Calculated properties

Ca4InSb(101) surface [P4/mmm, No. 123], film thickness 17.2 Å
functional: MS-PBEl
work function: 2.24 eV

Mn3Sn2, (10-11)-oriented film, thickness ≈ 9 Å, Si substituted for the outermost Sn
functional: HSE
remark: doubtful: the result may owe much to the strain of another method's geometry
work function: 4.43 eV